When CsZn4BiAs2 [P4/mmm, no. 123] (uniaxial strain ε = +2% along [001]) is calculated with r2SCAN, the lattice constant a is 4.251 Å, the lattice constant c is 11.38 Å, the density is 6.082 g/cm³, the mean distance to the nearest neighbour is 2.728 Å, the shortest distance from As to its first shell of neighbours is 2.516 Å and the longest distance from As to its first shell of neighbours is 2.516 Å. When CsLuTe2 [R-3m] is calculated with r2SCAN, the lattice constant a is 4.464 Å, the lattice constant c is 26.68 Å, the density is 6.093 g/cm³ and the mean distance to the nearest neighbour is 3.247 Å. When GaAlSe3 [Cc, no. 9] is calculated with HSE06, the lattice constant a is 11.87 Å, the lattice constant b is 6.803 Å, the lattice constant c is 7.390 Å, the density is 4.331 g/cm³, the mean distance to the nearest neighbour is 2.370 Å and the β of the conventional cell is 121.0 °. When BaLaAu2Sn2 [P-3m1, no. 164] (uniaxial strain ε = +1.5% along [0001]) is calculated with r2SCAN, the lattice constant a is 4.806 Å, the lattice constant c is 8.738 Å, the density is 8.623 g/cm³, the mean distance to the nearest neighbour is 3.020 Å, the shortest distance from Ba to its first shell of neighbours is 3.686 Å and the longest distance from Ba to its first shell of neighbours is 4.369 Å.